First-principles data

LaAuSe2 (space group Pnnm) (on the lattice of LaAuS2) was studied in r2SCAN meta-GGA, where its theoretical minimum direct band gap equals 1.712 eV.

Within DD-RSH-CAM, Pb3MgSe3Te (space group R3m) (lattice parameters set to CdPb3Se3Te values) is found to have a theoretical minimum direct band gap of 2.225 eV.